1. cubic LiSc3O3N [Pm-3m]: PBEsol rigidity modulus 138 GPa, elastic modulus 334 GPa